Computed values

revTPSS gives Bi4 La3 Pt3 (I-43d) a N(E) within ~0.4 eV of E_F of 0.787 states/eV per atom.